Relaxed structures from a DFT study of Re on Zn's site in MgZn3Se4 (P-43m)

They can include metastable forms and reference structures, such as a clean host or a free molecule. Learned potentials proposed many of the starting structures, and made any amorphous part.

A periodic cell (Mg6ReSe24Zn17, charge +3, atomic moments summing to 1.7 μB), relaxed in r2SCAN with forces of up to 0.18 eV/Å left:
48
Lattice="-5.7376 -5.7376 5.7376 -5.7376 5.7376 5.7376 -5.7376 0 -11.4751" pbc="T T T"
Se -7.18 1.538 -7.266
Zn -8.504 -2.72 -5.845
Mg -5.659 -0.024 -5.7
Zn -8.712 3.013 -5.631
Se -7.183 -1.466 -4.266
Se -10.007 1.463 -4.281
Se -12.931 4.234 -4.277
Se -10.044 -4.194 -4.2
Se -12.919 -1.526 -4.202
Zn -8.485 0.108 -2.976
Re -11.481 -2.852 -2.865
Zn -2.87 -0.027 -2.869
Zn -11.474 2.863 -2.871
Zn -5.729 2.861 -2.821
Se -7.179 -4.251 -1.483
Se -10.037 -1.526 -1.529
Se -4.256 -1.47 -1.468
Se -12.945 1.471 -1.455
Se -10.022 4.234 -1.46
Se -7.215 1.468 -1.45
Mg -5.735 -0.018 -0.017
Mg -0.083 -0.022 -0.035
Zn -8.602 2.857 0.026
Zn -8.492 -3.007 0.12
Mg -11.523 0.042 0.06
Se -10.02 -4.26 1.501
Se -12.941 -1.462 1.502
Se -7.216 -1.457 1.457
Se -9.988 1.445 1.461
Se -4.297 1.487 1.478
Se -7.221 4.266 1.468
Zn -2.958 -0.097 2.706
Zn -5.748 -2.876 2.818
Zn -8.606 -0.012 2.868
Zn -11.403 2.86 2.864
Zn -5.805 2.863 2.87
Zn -14.256 -0.1 3.031
Se -7.195 -4.259 4.236
Se -4.276 -1.461 4.236
Se -10.001 -1.455 4.278
Se -7.222 1.447 4.275
Se -4.297 4.274 4.268
Zn -8.724 -3.006 5.612
Mg -5.696 0.038 5.679
Zn -8.611 2.858 5.709
Mg -11.483 -0.017 5.755
Se -9.999 1.469 7.186
Zn -8.731 0.112 8.716

A periodic cell (Mg6ReSe24Zn17, charge +1), relaxed in r2SCAN with forces of up to 0.23 eV/Å left:
48
Lattice="-5.7376 -5.7376 5.7376 -5.7376 5.7376 5.7376 -5.7376 0 -11.4751" pbc="T T T"
Se -7.192 1.486 -7.228
Zn -8.563 -2.829 -5.778
Mg -5.692 -0.016 -5.734
Zn -8.637 2.906 -5.711
Se -10.006 -4.254 -4.264
Se -12.932 -1.501 -4.26
Se -7.185 -1.471 -4.281
Se -10.001 1.459 -4.281
Re -11.466 -2.87 -2.878
Zn -8.556 0.025 -2.918
Zn -2.864 -0.013 -2.88
Zn -11.47 2.861 -2.876
Zn -5.73 2.858 -2.86
Se -7.179 -4.279 -1.476
Se -10.002 -1.496 -1.499
Se -4.256 -1.479 -1.482
Se -12.939 1.457 -1.471
Se -7.207 1.459 -1.471
Se -10 4.252 -1.481
Zn -8.558 -2.924 0.019
Mg -11.488 0.006 0.014
Mg -5.733 -0.021 -0.017
Zn -8.601 2.861 0
Se -10.003 -4.267 1.469
Se -12.941 -1.471 1.473
Se -7.207 -1.477 1.456
Se -9.994 1.453 1.456
Se -4.281 1.457 1.466
Se -7.206 4.256 1.466
Zn -5.734 -2.882 2.846
Zn -2.883 -0.029 2.814
Zn -14.309 -0.027 2.907
Zn -8.6 -0.013 2.859
Zn -11.451 2.856 2.86
Zn -5.748 2.86 2.866
Se -4.257 -1.472 4.247
Se -7.198 -4.272 4.251
Se -9.991 -1.478 4.267
Se -7.203 1.451 4.264
Se -4.271 4.268 4.268
Zn -8.64 -2.932 5.7
Mg -11.465 -0.022 5.743
Mg -5.708 0.006 5.706
Zn -8.602 2.857 5.718
Mg -5.769 5.72 5.719
Se -9.991 1.459 7.194
Se -7.199 4.248 7.199
Zn -8.635 0.018 8.629

A periodic cell (Mg6ReSe24Zn17, charge +1, atomic moments summing to 1.7 μB), relaxed in r2SCAN with forces of up to 0.24 eV/Å left:
48
Lattice="-5.7376 -5.7376 5.7376 -5.7376 5.7376 5.7376 -5.7376 0 -11.4751" pbc="T T T"
Se -7.199 -1.457 -10
Se -7.321 1.539 -7.168
Zn -8.488 -2.801 -5.836
Mg -5.701 0.038 -5.764
Mg -11.47 -0.042 -5.721
Zn -8.716 2.942 -5.656
Se -9.862 -4.223 -4.32
Se -7.15 -1.452 -4.305
Se -10.03 1.443 -4.259
Se -12.959 -1.546 -4.192
Re -11.464 -3.011 -2.89
Zn -8.551 0.005 -2.927
Zn -2.862 -0.01 -2.879
Zn -11.464 2.873 -2.88
Zn -5.724 2.856 -2.859
Zn -14.383 0.019 -2.828
Se -9.993 -1.551 -1.56
Se -7.149 -4.267 -1.484
Se -4.25 -1.48 -1.484
Se -12.902 1.45 -1.496
Se -7.213 1.458 -1.483
Se -10.001 4.28 -1.486
Zn -8.55 -2.921 0.005
Mg -11.473 -0.043 -0.032
Mg -5.741 -0.022 -0.028
Zn -8.603 2.863 -0.01
Se -9.991 1.428 1.422
Se -9.992 -4.259 1.464
Se -12.927 -1.481 1.466
Se -7.21 -1.473 1.453
Se -4.307 1.462 1.464
Se -7.21 4.252 1.47
Zn -5.74 -2.879 2.848
Zn -2.921 -0.02 2.818
Zn -11.418 2.854 2.826
Zn -14.259 -0.04 2.915
Zn -8.601 -0.008 2.861
Zn -5.766 2.851 2.887
Se -7.208 -4.259 4.261
Se -9.996 -1.47 4.27
Se -4.268 -1.472 4.256
Se -7.207 1.433 4.295
Se -4.311 4.29 4.284
Mg -5.761 -5.706 5.748
Zn -8.656 -2.92 5.711
Zn -8.598 2.866 5.732
Mg -11.463 -0.019 5.754
Se -9.991 1.464 7.206

A periodic cell (Mg6ReSe24Zn17, charge +1, atomic moments summing to 3.4 μB), relaxed in r2SCAN with forces of up to 0.23 eV/Å left:
48
Lattice="-5.7376 -5.7376 5.7376 -5.7376 5.7376 5.7376 -5.7376 0 -11.4751" pbc="T T T"
Se -7.19 -1.447 -9.995
Se -9.968 -1.465 -7.223
Se -7.302 1.566 -7.148
Zn -8.464 -2.822 -5.862
Mg -5.703 0.054 -5.763
Zn -8.74 2.914 -5.631
Se -9.9 -4.168 -4.342
Se -7.146 -1.462 -4.31
Se -10.045 1.401 -4.238
Re -11.471 -2.862 -2.872
Zn -8.555 -0.036 -2.909
Zn -2.857 -0.044 -2.882
Zn -11.468 2.869 -2.876
Zn -5.761 2.858 -2.887
Se -7.148 -4.259 -1.47
Se -4.248 -1.486 -1.47
Se -12.895 1.404 -1.516
Se -7.222 1.451 -1.489
Se -10.007 4.297 -1.498
Se -9.895 -1.574 -1.399
Mg -11.463 -0.05 -0.001
Mg -5.741 -0.017 -0.029
Zn -8.614 2.867 -0.029
Zn -8.47 -2.949 0.118
Se -9.987 1.442 1.431
Se -4.302 1.47 1.45
Se -7.21 4.244 1.449
Se -9.992 -4.273 1.489
Se -12.973 -1.462 1.47
Se -7.157 -1.458 1.505
Zn -2.9 0.011 2.816
Zn -11.418 2.858 2.836
Zn -5.703 -2.888 2.868
Zn -14.291 0.023 2.907
Zn -8.601 -0.004 2.864
Zn -5.766 2.855 2.873
Se -7.203 -4.281 4.231
Se -10.041 -1.462 4.224
Se -7.206 1.447 4.286
Se -4.321 4.275 4.297
Zn -8.716 -2.956 5.602
Mg -5.742 -0.052 5.724
Zn -8.587 2.867 5.745
Mg -5.758 -5.683 5.753
Mg -11.46 -0.018 5.751
Se -7.307 -1.576 7.129
Se -9.977 1.45 7.208
Zn -8.652 -0.036 8.633

A periodic cell (Mg6ReSe24Zn17, charge -1, atomic moments summing to 3.1 μB), relaxed in r2SCAN with forces of up to 0.17 eV/Å left:
48
Lattice="-5.7376 -5.7376 5.7376 -5.7376 5.7376 5.7376 -5.7376 0 -11.4751" pbc="T T T"
Se -10.035 -1.498 -7.168
Se -7.291 1.43 -7.176
Mg -5.723 0.038 -5.78
Mg -11.493 -5.698 -5.691
Zn -8.57 -2.885 -5.738
Mg -11.491 -0.029 -5.694
Zn -8.647 2.843 -5.738
Se -9.913 -4.314 -4.303
Se -7.172 -1.448 -4.287
Se -10.023 1.455 -4.248
Re -11.478 -2.886 -2.886
Zn -8.577 0.003 -2.859
Zn -2.869 -0.002 -2.869
Zn -11.475 2.865 -2.869
Se -7.186 -4.274 -1.477
Se -4.268 -1.473 -1.47
Se -9.929 -1.442 -1.451
Se -12.929 1.461 -1.488
Se -7.173 1.493 -1.472
Se -9.992 4.272 -1.483
Zn -8.571 -2.846 -0.007
Mg -11.463 -0.028 -0.042
Mg -5.739 0.002 0.001
Zn -8.607 2.865 -0.014
Se -12.918 -1.504 1.43
Se -9.978 -4.265 1.454
Se -7.196 -1.451 1.493
Se -1.485 -1.467 1.483
Se -10.008 1.466 1.453
Se -4.287 1.462 1.478
Se -7.209 4.262 1.472
Zn -11.458 -2.868 2.84
Zn -14.296 -0.033 2.829
Zn -5.76 -2.863 2.898
Zn -8.612 0.015 2.872
Zn -2.91 -0.031 2.91
Zn -11.476 2.867 2.851
Zn -5.737 2.865 2.886
Se -10.028 -1.453 4.247
Se -7.236 -4.264 4.283
Se -7.208 1.466 4.284
Se -4.308 4.287 4.291
Zn -8.646 -2.846 5.741
Mg -11.478 0.004 5.742
Zn -8.608 2.864 5.75
Se -7.299 -1.432 7.184
Se -10.044 1.497 7.213
Zn -8.642 0.01 8.603

A periodic cell (Mg6ReSe24Zn17, charge -3), relaxed in r2SCAN with forces of up to 0.15 eV/Å left:
48
Lattice="-5.7376 -5.7376 5.7376 -5.7376 5.7376 5.7376 -5.7376 0 -11.4751" pbc="T T T"
Zn -8.597 0.1 -8.544
Se -10.013 -1.39 -7.164
Se -7.22 1.639 -7.231
Mg -5.76 0.121 -5.832
Zn -8.766 2.75 -5.683
Mg -11.431 -5.595 -5.635
Zn -8.699 -2.806 -5.595
Se -7.163 -1.364 -4.273
Se -10.165 1.391 -4.166
Se -10.177 -4.012 -4.059
Zn -2.856 -0.049 -2.932
Zn -8.604 -0.003 -2.841
Zn -11.605 2.903 -2.79
Re -11.593 -2.32 -2.569
Zn -13.541 -0.831 -2.153
Se -4.29 -1.459 -1.511
Se -7.19 1.512 -1.498
Se -10.033 4.319 -1.491
Se -13.064 1.635 -1.35
Se -9.685 -1.461 -1.226
Mg -11.683 -0.287 -0.34
Mg -5.769 -0.004 -0.025
Zn -8.685 2.838 -0.043
Zn -8.349 -2.949 0.078
Se -10.121 1.396 1.329
Se -9.975 -4.252 1.444
Se -4.309 1.476 1.414
Se -7.213 4.238 1.386
Se -13.088 -1.483 1.47
Se -1.494 -1.396 1.463
Se -7.122 -1.433 1.567
Zn -11.526 -2.809 2.771
Zn -14.425 0.117 2.785
Zn -8.658 0.069 2.787
Zn -11.452 2.854 2.782
Zn -5.619 -2.88 2.871
Zn -5.73 2.889 2.854
Se -10.055 -1.442 4.144
Se -7.187 -4.339 4.174
Se -12.846 1.412 4.229
Se -7.266 1.526 4.229
Se -4.361 4.27 4.353
Zn -8.666 -2.93 5.545
Mg -5.874 -0.028 5.728
Mg -11.367 0.022 5.767
Zn -8.671 2.886 5.782
Se -7.378 -1.561 6.96
Se -9.948 1.464 7.242

A periodic cell (Mg6ReSe24Zn17, charge -3, atomic moments summing to 1.6 μB), relaxed in r2SCAN with forces of up to 0.19 eV/Å left:
48
Lattice="-5.7376 -5.7376 5.7376 -5.7376 5.7376 5.7376 -5.7376 0 -11.4751" pbc="T T T"
Zn -8.589 0.06 -8.531
Se -7.292 1.596 -7.159
Mg -5.791 0.095 -5.816
Mg -11.439 -5.615 -5.654
Zn -8.681 -2.797 -5.628
Zn -8.779 2.783 -5.636
Se -7.157 -1.39 -4.266
Se -10.145 -4.042 -4.123
Se -10.14 1.416 -4.131
Zn -2.865 -0.034 -2.931
Zn -8.561 0.019 -2.844
Zn -11.596 2.897 -2.779
Re -11.623 -2.386 -2.662
Zn -13.525 -0.861 -2.145
Se -4.285 -1.463 -1.516
Se -7.171 1.545 -1.478
Se -10.034 4.325 -1.48
Se -13.057 1.615 -1.365
Se -9.703 -1.439 -1.336
Mg -11.661 -0.293 -0.356
Zn -8.441 -2.918 0.043
Mg -5.756 0.003 -0.029
Zn -8.682 2.855 -0.023
Se -10.107 1.385 1.336
Se -10 -4.254 1.44
Se -4.298 1.461 1.441
Se -7.207 4.255 1.401
Se -13.059 -1.457 1.484
Se -7.15 -1.438 1.521
Se -1.49 -1.402 1.469
Zn -5.641 -2.876 2.84
Zn -11.509 -2.798 2.789
Zn -14.424 0.112 2.802
Zn -8.637 0.068 2.802
Zn -11.457 2.833 2.79
Zn -5.73 2.892 2.863
Se -7.193 -4.322 4.179
Se -10.031 -1.444 4.167
Se -7.24 1.519 4.242
Se -4.299 -1.404 4.294
Se -12.863 1.42 4.251
Se -4.36 4.27 4.354
Zn -8.66 -2.95 5.578
Mg -11.366 0.03 5.771
Mg -5.816 -0.014 5.772
Zn -8.666 2.881 5.776
Se -7.428 -1.463 6.917
Se -9.948 1.472 7.242

A periodic cell (Mg6ReSe24Zn17, charge +5), relaxed in r2SCAN with forces of up to 0.29 eV/Å left:
48
Lattice="-5.7376 -5.7376 5.7376 -5.7376 5.7376 5.7376 -5.7376 0 -11.4751" pbc="T T T"
Se -7.096 1.584 -7.312
Zn -8.391 -2.636 -5.955
Mg -5.606 -0.071 -5.639
Zn -8.809 3.1 -5.532
Se -10.021 1.451 -4.274
Se -12.919 4.225 -4.275
Se -10.127 -4.143 -4.152
Se -7.19 -1.487 -4.248
Se -12.87 -1.573 -4.149
Zn -8.388 0.201 -3.044
Re -11.478 -2.843 -2.861
Zn -2.87 -0.06 -2.868
Zn -11.472 2.86 -2.876
Zn -5.72 2.866 -2.795
Se -10.086 -1.572 -1.571
Se -7.198 -4.224 -1.498
Se -4.254 -1.464 -1.455
Se -12.926 1.454 -1.475
Se -10.034 4.223 -1.464
Se -7.206 1.483 -1.435
Mg -5.726 -0.007 -0.014
Zn -8.603 2.856 0.035
Mg -11.54 0.073 0.101
Zn -8.402 -3.077 0.232
Se -10.022 -4.251 1.525
Se -12.92 -1.483 1.5
Se -7.203 -1.431 1.467
Se -9.979 1.451 1.468
Se -4.275 1.514 1.496
Se -7.225 4.272 1.455
Zn -3.059 -0.206 2.612
Zn -5.754 -2.867 2.793
Zn -8.613 -0.018 2.871
Zn -11.367 2.86 2.877
Zn -5.847 2.857 2.856
Zn -14.153 -0.207 3.127
Se -7.192 -4.249 4.21
Se -4.292 -1.482 4.244
Se -4.294 4.251 4.248
Se -10.017 -1.433 4.275
Se -7.237 1.45 4.269
Zn -8.811 -3.078 5.499
Mg -5.682 0.067 5.64
Mg -5.873 5.669 5.638
Zn -8.611 2.857 5.701
Mg -11.494 -0.006 5.753
Se -10.012 1.486 7.171
Zn -8.833 0.202 8.782

A periodic cell (Mg6ReSe24Zn17, charge -2, atomic moments summing to 2.5 μB), relaxed in r2SCAN with forces of up to 0.20 eV/Å left:
48
Lattice="-5.7376 -5.7376 5.7376 -5.7376 5.7376 5.7376 -5.7376 0 -11.4751" pbc="T T T"
Zn -8.615 -0.004 -8.582
Se -7.325 1.516 -7.171
Mg -5.792 0.062 -5.8
Mg -11.449 -5.645 -5.684
Zn -8.769 2.796 -5.668
Zn -8.697 -2.817 -5.634
Se -7.193 -1.405 -4.26
Se -10.123 1.429 -4.153
Se -10.11 -4.125 -4.144
Zn -2.873 -0.023 -2.921
Zn -8.563 0.044 -2.845
Zn -11.58 2.905 -2.808
Re -11.664 -2.414 -2.686
Zn -13.486 -0.789 -2.117
Se -4.287 -1.459 -1.51
Se -7.179 1.536 -1.469
Se -10.031 4.316 -1.483
Se -13.036 1.612 -1.378
Se -9.767 -1.427 -1.348
Mg -11.577 -0.115 -0.208
Zn -8.492 -2.919 0.044
Mg -5.755 -0.001 -0.022
Zn -8.658 2.884 -0.016
Se -10.019 -4.261 1.442
Se -1.488 -1.426 1.444
Se -10.073 1.433 1.383
Se -4.293 1.461 1.443
Se -7.205 4.274 1.413
Se -13.028 -1.459 1.453
Se -7.18 -1.442 1.503
Zn -5.665 -2.882 2.814
Zn -11.506 -2.807 2.802
Zn -14.388 0.07 2.822
Zn -8.627 0.058 2.831
Zn -11.478 2.859 2.821
Zn -5.726 2.904 2.858
Se -7.196 -4.312 4.182
Se -10.036 -1.445 4.187
Se -7.234 1.53 4.24
Se -4.305 -1.428 4.285
Se -12.89 1.436 4.255
Se -4.33 4.278 4.329
Zn -8.669 -2.958 5.587
Mg -5.794 0.019 5.737
Mg -11.385 0.046 5.77
Zn -8.687 2.86 5.772
Se -7.377 -1.473 6.919
Se -9.952 1.456 7.249

A periodic cell (Mg6ReSe24Zn17, atomic moments summing to 0.8 μB), relaxed in r2SCAN with forces of up to 0.22 eV/Å left:
48
Lattice="-5.7376 -5.7376 5.7376 -5.7376 5.7376 5.7376 -5.7376 0 -11.4751" pbc="T T T"
Se -7.208 -1.45 -9.996
Se -10.003 -1.477 -7.202
Se -7.3 1.511 -7.161
Zn -8.499 -2.843 -5.805
Mg -5.718 0.039 -5.773
Mg -11.484 -5.707 -5.723
Mg -11.478 -0.043 -5.706
Zn -8.695 2.884 -5.687
Se -9.876 -4.254 -4.345
Se -7.148 -1.458 -4.301
Se -12.955 -1.515 -4.212
Se -10.026 1.436 -4.242
Re -11.457 -2.994 -2.898
Zn -8.569 -0.033 -2.89
Zn -2.864 -0.007 -2.876
Zn -11.466 2.872 -2.877
Se -7.153 -4.271 -1.477
Se -10 -1.525 -1.53
Se -4.254 -1.481 -1.479
Se -12.909 1.443 -1.51
Se -7.204 1.464 -1.488
Se -9.989 4.291 -1.495
Zn -8.576 -2.891 -0.021
Mg -11.467 -0.042 -0.043
Mg -5.743 -0.014 -0.023
Zn -8.606 2.867 -0.021
Se -12.931 -1.485 1.45
Se -9.993 1.44 1.431
Se -9.987 -4.265 1.458
Se -7.208 -1.476 1.457
Se -4.299 1.463 1.459
Se -7.209 4.255 1.466
Zn -11.438 2.855 2.835
Zn -11.466 -2.878 2.855
Zn -5.74 -2.874 2.87
Zn -14.271 -0.004 2.861
Zn -8.602 -0.008 2.861
Zn -2.907 0.004 2.865
Zn -5.75 2.856 2.881
Se -7.215 -4.264 4.266
Se -10 -1.475 4.266
Se -7.204 1.442 4.286
Se -4.309 4.277 4.287
Zn -8.626 -2.881 5.741
Mg -11.458 -0.013 5.75
Zn -8.593 2.867 5.74
Se -10.002 1.474 7.209
Zn -8.638 -0.016 8.617

A periodic cell (Mg6ReSe24Zn17, atomic moments summing to 2.5 μB), relaxed in r2SCAN with forces of up to 0.22 eV/Å left:
48
Lattice="-5.7376 -5.7376 5.7376 -5.7376 5.7376 5.7376 -5.7376 0 -11.4751" pbc="T T T"
Se -7.203 -1.437 -9.985
Se -9.978 -1.464 -7.215
Se -7.293 1.55 -7.154
Zn -8.488 -2.846 -5.839
Mg -5.712 0.062 -5.783
Mg -11.486 -5.676 -5.705
Zn -8.708 2.874 -5.65
Se -9.894 -4.192 -4.34
Se -7.146 -1.455 -4.317
Se -10.041 1.399 -4.232
Re -11.468 -2.876 -2.883
Zn -8.57 -0.06 -2.873
Zn -2.855 -0.033 -2.881
Zn -11.47 2.865 -2.878
Zn -5.751 2.858 -2.899
Se -7.155 -4.27 -1.47
Se -4.248 -1.491 -1.472
Se -12.902 1.404 -1.521
Se -7.207 1.46 -1.49
Se -10 4.298 -1.505
Se -9.898 -1.565 -1.418
Mg -11.453 -0.064 -0.03
Mg -5.739 -0.015 -0.026
Zn -8.614 2.868 -0.035
Zn -8.502 -2.919 0.078
Se -9.994 1.447 1.431
Se -4.306 1.47 1.449
Se -9.984 -4.278 1.48
Se -12.957 -1.472 1.457
Se -7.162 -1.462 1.5
Se -7.206 4.243 1.454
Zn -11.444 2.86 2.837
Zn -5.711 -2.877 2.882
Zn -14.304 0.035 2.852
Zn -8.597 0 2.859
Zn -2.891 0.048 2.869
Zn -5.747 2.86 2.884
Se -7.212 -4.277 4.242
Se -10.04 -1.459 4.218
Se -7.202 1.448 4.288
Se -4.314 4.275 4.311
Zn -8.699 -2.916 5.637
Mg -11.459 -0.013 5.748
Mg -5.75 -0.067 5.751
Zn -8.585 2.866 5.757
Se -7.308 -1.565 7.14
Se -9.992 1.459 7.216
Zn -8.635 -0.066 8.602

A periodic cell (Mg6ReSe24Zn17, charge +2, atomic moments summing to 0.9 μB), relaxed in r2SCAN with forces of up to 0.20 eV/Å left:
48
Lattice="-5.7376 -5.7376 5.7376 -5.7376 5.7376 5.7376 -5.7376 0 -11.4751" pbc="T T T"
Se -7.204 1.518 -7.258
Zn -8.543 -2.777 -5.811
Mg -5.68 -0.015 -5.722
Zn -8.667 2.961 -5.672
Se -7.189 -1.463 -4.279
Se -10.007 1.462 -4.286
Se -10.009 -4.216 -4.222
Se -12.938 -1.521 -4.222
Re -11.475 -2.86 -2.869
Zn -2.868 -0.025 -2.872
Zn -8.529 0.067 -2.944
Zn -11.472 2.861 -2.874
Zn -5.734 2.858 -2.837
Se -7.186 -4.267 -1.47
Se -10.009 -1.515 -1.525
Se -4.261 -1.48 -1.478
Se -12.941 1.463 -1.461
Se -7.216 1.462 -1.458
Se -10.016 4.242 -1.466
Mg -11.508 0.019 0.035
Mg -5.736 -0.022 -0.019
Mg -0.054 -0.013 -0.024
Zn -8.604 2.859 0.017
Zn -8.543 -2.962 0.071
Se -10.017 -4.268 1.489
Se -12.944 -1.461 1.493
Se -7.216 -1.469 1.454
Se -9.997 1.447 1.459
Se -4.282 1.468 1.463
Se -7.212 4.256 1.472
Zn -5.742 -2.88 2.828
Zn -2.906 -0.063 2.76
Zn -8.605 -0.014 2.863
Zn -11.441 2.856 2.863
Zn -5.766 2.854 2.866
Zn -14.299 -0.056 2.97
Se -7.194 -4.268 4.242
Se -4.267 -1.465 4.237
Se -9.998 -1.466 4.272
Se -7.211 1.446 4.27
Se -4.284 4.274 4.273
Zn -8.671 -2.96 5.654
Mg -5.702 0.016 5.694
Zn -8.607 2.855 5.711
Mg -11.475 -0.021 5.753
Se -9.992 1.461 7.193
Se -7.191 4.239 7.192
Zn -8.672 0.056 8.67

A periodic cell (Mg6ReSe24Zn17, charge +2, atomic moments summing to 2.6 μB), relaxed in r2SCAN with forces of up to 0.21 eV/Å left:
48
Lattice="-5.7376 -5.7376 5.7376 -5.7376 5.7376 5.7376 -5.7376 0 -11.4751" pbc="T T T"
Se -7.212 -1.475 -9.99
Se -7.297 1.545 -7.265
Se -10.013 -1.48 -7.196
Zn -8.485 -2.779 -5.815
Mg -5.679 0.045 -5.792
Mg -11.482 -0.033 -5.723
Zn -8.729 2.96 -5.668
Se -7.127 -1.444 -4.317
Se -10.021 1.44 -4.27
Se -9.913 -4.195 -4.212
Zn -8.482 0.056 -2.979
Re -11.475 -2.87 -2.874
Zn -2.867 -0.013 -2.875
Zn -11.471 2.865 -2.874
Zn -5.728 2.86 -2.86
Se -9.914 -1.547 -1.551
Se -4.25 -1.476 -1.481
Se -12.924 1.445 -1.473
Se -7.209 1.469 -1.478
Se -9.996 4.264 -1.492
Mg -11.467 -0.033 -0.02
Mg -5.748 -0.028 -0.034
Mg -0.055 0.044 0.047
Zn -8.604 2.864 0.002
Zn -8.476 -2.987 0.074
Se -9.985 1.425 1.425
Se -10.002 -4.259 1.466
Se -12.935 -1.482 1.452
Se -7.203 -1.466 1.468
Se -4.346 1.471 1.481
Se -7.222 4.261 1.47
Zn -2.985 -0.065 2.763
Zn -11.393 2.861 2.824
Zn -5.744 -2.877 2.853
Zn -8.604 -0.008 2.866
Zn -5.814 2.863 2.9
Zn -14.222 -0.065 2.968
Se -12.863 1.475 4.249
Se -7.208 -4.26 4.263
Se -10.007 -1.466 4.263
Se -7.222 1.427 4.304
Se -4.346 4.297 4.306
Zn -8.734 -2.99 5.656
Zn -8.606 2.866 5.727
Mg -11.462 -0.025 5.764
Se -10.002 1.474 7.206
Se -7.303 -1.543 7.283
Zn -8.725 0.065 8.706

A periodic cell (Mg6ReSe24Zn17, charge +4, atomic moments summing to 0.9 μB), relaxed in r2SCAN with forces of up to 0.36 eV/Å left:
48
Lattice="-5.7376 -5.7376 5.7376 -5.7376 5.7376 5.7376 -5.7376 0 -11.4751" pbc="T T T"
Se -7.134 1.529 -7.324
Zn -8.43 -2.686 -5.921
Mg -5.642 -0.036 -5.67
Zn -8.781 3.047 -5.566
Se -7.187 -1.486 -4.263
Se -10.027 1.435 -4.279
Se -12.917 4.233 -4.284
Se -12.883 -1.535 -4.154
Se -10.09 -4.21 -4.143
Zn -8.469 0.115 -2.994
Re -11.475 -2.849 -2.859
Zn -2.868 -0.042 -2.874
Zn -11.472 2.862 -2.876
Zn -5.734 2.865 -2.813
Se -10.076 -1.533 -1.578
Se -7.174 -4.238 -1.483
Se -4.249 -1.47 -1.465
Se -12.921 1.444 -1.467
Se -7.223 1.467 -1.46
Se -10.034 4.232 -1.458
Mg -0.102 -0.038 -0.08
Mg -5.73 -0.01 -0.033
Zn -8.599 2.854 0.027
Mg -11.529 0.033 0.092
Zn -8.426 -3.063 0.194
Se -10.023 -4.256 1.514
Se -12.955 -1.47 1.512
Se -7.197 -1.446 1.456
Se -9.982 1.445 1.461
Se -4.29 1.503 1.469
Se -7.221 4.266 1.458
Zn -2.963 -0.104 2.661
Zn -5.732 -2.875 2.797
Zn -8.601 -0.018 2.86
Zn -11.38 2.861 2.868
Zn -5.828 2.852 2.861
Zn -14.233 -0.12 3.082
Se -7.184 -4.255 4.207
Se -4.254 -1.469 4.216
Se -10.008 -1.442 4.265
Se -7.226 1.441 4.271
Se -4.295 4.253 4.257
Zn -8.776 -3.059 5.525
Mg -5.684 0.027 5.639
Zn -8.608 2.853 5.702
Mg -11.478 -0.014 5.759
Se -9.985 1.464 7.185
Zn -8.743 0.116 8.73

A periodic cell (Mg6ReSe24Zn17, charge -2, atomic moments summing to 2.5 μB), relaxed in r2SCAN with forces of up to 0.23 eV/Å left:
48
Lattice="-5.7376 -5.7376 5.7376 -5.7376 5.7376 5.7376 -5.7376 0 -11.4751" pbc="T T T"
Zn -7.854 0.574 -9.046
Se -9.973 -1.403 -7.233
Se -10.063 4.333 -7.106
Se -7.317 1.51 -6.866
Zn -8.637 -2.749 -5.763
Mg -11.435 -0.002 -5.756
Mg -5.731 0.019 -5.665
Mg -11.544 -5.624 -5.593
Zn -8.704 2.981 -5.575
Se -9.802 -4.333 -4.298
Se -12.928 4.157 -4.274
Se -7.195 -1.46 -4.206
Se -13.006 -1.169 -4.178
Se -10.031 1.466 -4.18
Re -11.761 -3.235 -3.169
Zn -2.87 -0.013 -2.87
Zn -8.668 -0.071 -2.796
Zn -11.482 2.847 -2.803
Zn -14.43 0.117 -2.729
Se -10.123 -1.624 -1.549
Se -7.221 1.45 -1.456
Se -7.153 -4.252 -1.373
Se -4.258 -1.473 -1.448
Se -12.931 1.512 -1.367
Se -10.007 4.3 -1.426
Zn -8.646 -2.836 0.009
Mg -11.46 -0.073 -0.027
Mg -5.706 0.033 0.043
Zn -8.598 2.86 0.018
Se -10.002 -4.257 1.518
Se -7.225 -1.434 1.463
Se -10.024 1.456 1.457
Se -4.277 1.504 1.486
Se -7.2 4.26 1.48
Se -12.911 -1.442 1.559
Zn -5.716 -2.774 2.928
Zn -8.668 -0.031 2.912
Zn -11.475 2.854 2.891
Zn -5.688 2.88 2.905
Zn -11.418 -2.811 2.965
Zn -14.253 0.016 2.972
Se -7.163 -4.298 4.184
Se -9.93 -1.507 4.331
Se -7.204 1.47 4.254
Mg -11.398 -0.061 5.742
Zn -8.618 2.8 5.745
Zn -7.76 -3.372 6.356
Se -10.057 1.502 7.239

A periodic cell (Mg6ReSe24Zn17, charge -1, atomic moments summing to 3.4 μB), relaxed in r2SCAN with forces of up to 0.23 eV/Å left:
48
Lattice="-5.7376 -5.7376 5.7376 -5.7376 5.7376 5.7376 -5.7376 0 -11.4751" pbc="T T T"
Se -7.31 1.478 -7.163
Mg -5.763 0.029 -5.768
Mg -11.472 -5.66 -5.705
Zn -8.707 -2.831 -5.659
Zn -8.747 2.821 -5.659
Se -7.207 -1.435 -4.266
Se -10.097 -4.177 -4.166
Se -10.093 1.417 -4.186
Zn -8.553 0.038 -2.858
Zn -2.87 -0.026 -2.904
Zn -11.548 2.885 -2.838
Re -11.711 -2.391 -2.724
Zn -13.575 -0.733 -2.137
Se -7.177 -4.281 -1.477
Se -4.284 -1.456 -1.495
Se -7.187 1.525 -1.473
Se -10.03 4.293 -1.483
Se -13.003 1.572 -1.383
Se -9.823 -1.402 -1.337
Mg -11.531 -0.021 -0.069
Mg -5.755 -0.001 -0.022
Zn -8.639 2.885 -0.014
Zn -8.514 -2.924 0.065
Se -1.479 -1.444 1.448
Se -10.035 1.465 1.431
Se -4.288 1.466 1.439
Se -7.205 4.287 1.413
Se -10.027 -4.262 1.461
Se -13.015 -1.456 1.45
Se -7.19 -1.443 1.491
Zn -5.671 -2.889 2.792
Zn -11.505 -2.809 2.819
Zn -8.609 0.044 2.849
Zn -11.476 2.87 2.845
Zn -5.736 2.901 2.83
Zn -14.377 0.048 2.85
Zn -2.887 -0.014 2.854
Se -7.199 -4.295 4.188
Se -10.046 -1.432 4.199
Se -7.228 1.539 4.232
Se -4.294 -1.442 4.264
Se -4.328 4.259 4.329
Zn -8.697 -2.96 5.572
Mg -5.771 0.04 5.681
Mg -11.4 0.066 5.773
Zn -8.689 2.852 5.775
Se -7.387 -1.431 6.894
Se -9.942 1.445 7.258
